DFT results

When the reaction La-O + HF → La-F + H-O of one molecule with one La-O bond in amorphous La2Hf2O7 (at one 2.43 Å bond picked for a low transition state, with the attacked La bonded to 5 O, and the leaving O to 1 Hf and 2 La at angles of 118° and 129° to the bond, in the product) is calculated with r²SCAN+rVV10 (remark: a learned potential made the glass; other bonds change too; the molecule falls apart with no barrier; the attacked bond doesn't fully break), the distance from the attacked La to the leaving O is 2.56 Å, the distance from the attacked La to the molecule's F is 2.48 Å, the distance from the molecule's F to the transferred H is 3.66 Å and the distance from the leaving O to the transferred H is 0.98 Å.

When the reaction La-O + CH3OH → La-OCH3 + H-O of one molecule with one La-O bond in La<sub>2</sub>Si<sub>2</sub>O<sub>7</sub> (amorphous) (at one 2.64 Å bond picked as typical, with the attacked La bonded to 8 O, and the leaving O to 1 Si and 3 La at angles of 94°, 98° and 113° to the bond, with the molecule beside it, before it reacts) is calculated with r²SCAN+rVV10 (remark: a learned potential made the glass; other bonds change too), the distance from the attacked La to the leaving O is 2.68 Å, the distance from the attacked La to the molecule's O is 2.50 Å, the distance from the molecule's O to the transferred H is 1.02 Å and the distance from the leaving O to the transferred H is 3.94 Å.